Computed values

r2SCAN run on Cs₂Cd₂AsBi in P4mm, #99, Ga_Cd, 1/8 substitution finished: unit-cell parameter a = 4.918 Å, cell parameter along the c axis = 8.812 Å, average distance from the dopant site to its 4 nearest neighbors = 2.833 Å, volume change per atom = 0.165 %
r2SCAN run on La₅As₄Bi in R-3m, #166, neutral V_La (site 1 of 3), 40-atom supercell, elemental reference states finished: E_f = 7.10 eV